When gaseous MoSF (name: fluorosulfidomolybdenum) is calculated with ωB97M-V//ωB97X-D3(BJ) (remark: a ground state's spin is unsure), the S 3p weight in the excess-electron MO of the relaxed anion is 47 %, the Mo 4d weight in the excess-electron MO of the relaxed anion is 44 %, the portion of the geometry-optimised anion's extra-electron orbital falling outside the shells occupied in the free atoms is 5 % and the √⟨r²⟩ of the excess-electron orbital at the anion's equilibrium structure is 1.9 Å.
We ran RPBE on vacancy-trapped nitrogen in cobalt (Co) [Fm-3m] (FM, N coordinated by 5 Co) (remark: rough, from a coarse k-mesh) and found that its relaxation volume is 0.9 Å^3.
We ran r2SCAN on a Ga atom (neighbours O at 1.83, 1.84, 1.86 and 1.88 Å; nearest metal Zn at 2.93 Å; 4.13 Å from the defect) at an O vacancy (charge +1; the missing O was bonded to 2 Ga and 1 Zn; nearest metals Ga at 1.6 Å, Zn at 2.0 Å, Ga at 2.5 Å, Ga at 2.8 Å and Ga at 3.2 Å) in amorphous gallium zinc oxide with an atomic Ga:Zn ratio of 5:1 (remark: not checked against measurements; a learned potential made the glass; this method's Ga and In couplings were 30 to 70% too small in two measured radicals; the isotropic part lacks core polarization; this form is never the stable one in HSE06) and found that its ⁶⁹Ga isotropic HFC constant is 65.5 MHz, its ⁶⁹Ga hyperfine tensor eigenvalue closest to zero is 63.0 MHz, its principal ⁶⁹Ga hyperfine coupling constant of intermediate magnitude is 63.7 MHz and its largest-magnitude principal component of the gallium-69 hyperfine interaction is 69.9 MHz.
When RuO4 adsorbed on a full inhibitor layer of butyltrihydroxysilane (bound by Si(nBu)(OH)3 + H* → SiC4H11O2* + H2O; 2.8 per nm²), less one molecule per cell, on amorphous SiO2 surface with an OH density of 4.1 nm⁻² (in-plane cell area 1.45 nm²) is calculated with rev-vdW-DF2//r2SCAN+rVV10 (remark: not checked against measurements; one patch of a glass that a learned potential made; the slab has a lower form), the E_ads of the molecule (negative = bound) is -0.52 eV.